As1 Ge1 Se1 [No. 12], ultrathin sheet, 1-layer-thick film | r2SCAN+D3(BJ) | formation energy -0.04 eV per atom